According to r²SCAN with semicore states, an O atom (bonded to 2 In and 2 Zn at 1.91 to 2.34 Å) in amorphous InGaZnO4 (cooled at 270 K/ps) (defect-free, quenched sample 5) (remark: such values missed their lab check; a learned potential made the glass) has a C_Q(¹⁷O) of 3.73 MHz. According to r²SCAN+rVV10, the reaction AsH3(g) → AsH2* + H* (dissociative adsorption; AsH2 goes to the Ge atom and H to the Sn atom) at neighbouring atoms of two dimers in one row (bare Ge and bare Sn) on 2×1 reconstruction of the clean Ge(001) surface (lateral cell area of 2.56 nm²) (remark: not checked against measurements) has an overall reaction energy, from the separated reactants to the product of -1.13 eV.